First-principles data

According to r²SCAN, Cd3Pt2Rb in Cmcm has a theoretical density of 9.17 g/cm3, a decomposition energy ΔEd (compound minus competing phases) of -35 meV/atom, a cohesive energy Ec of 2.90 eV atom⁻¹ and a D(EF) of 0.30 per eV per atom.
According to r2SCAN+U, NiLiAsO4 (010) in Imma has a surface energy γ of 1.28 J m-2.